Simulation summary

We ran DFT (PBEsol) on the (010) surface of MgCdSeTe in Cc (8.8 Å film) and found that its E_vac − E_CBM is 3.83 eV.
We ran DFT (PBEsol) on V_Al^0 (site 3 of 3) in Zr2NiAl8 in P4/mmm (44-atom supercell, elemental reference states) (remark: doubtful) and found that its formation enthalpy is 1.42 eV.
When the (010) surface plane of strontium tellurate (SrTeO4) in P2/c (18.1 Å thick layer) is calculated with TASK, the E_vac − E_CBM is 2.21 eV.
When N_O (4-fold site) in SrPuO4 in R-3m (site fraction 1/16) is calculated with MACE-MPA-0 (machine-learned potential), the substitution energy E_sub is 4.18 eV.